Calculated properties

* tetragonal BaLi2SiS4 (No. 121): HISS theoretical smallest direct gap 4.128 eV
* Cd2Zn3Te5 (I-4m2): DFT (PBEsol) theoretical band gap Eg 0.9 eV [measured: Cd0.4Zn0.6Te (alloy, zincblende, F-43m): optical gap = 1.7 eV (film, direct, thermally evaporated, annealed at 400 C in Ar, UV-VIS-NIR spectroscopy)]